KTlGe₂H₆ (space group Pm) | r²SCAN+rVV10 | hole effective mass (harmonic mean over directions) 1.110 m_e